According to DFT-r2SCAN, tetragonal intermetallic ScMgCu<sub>4</sub>Ga<sub>2</sub> in P4/mmm has a bulk modulus B of 111 GPa.

At the r2SCAN+rVV10 level, monoclinic Ru<sub>2</sub>Te<sub>3</sub>Se in Pm shows a Re ε<sub>r</sub> at 633 nm wavelength of 7.8 and an ε″(633 nm) of 19.

According to DFT-r2SCAN, monoclinic Y<sub>3</sub>BiO<sub>3</sub> (yttrium bismuth oxide) in C2/m has a first-neighbor distance r(Y–O) of 2.20 Å and a first-neighbor distance r(Y–Bi) of 3.22 Å.

At the DFT-r2SCAN level, Ti8Cu3Zn in P4/mmm shows a shear modulus of 61.1 GPa, a Young's modulus of 159 GPa, a Poisson's ratio of 0.30, a density of 5.73 g/cm3, a bulk modulus of 131 GPa and an elastic anisotropy (universal index) of 1.6.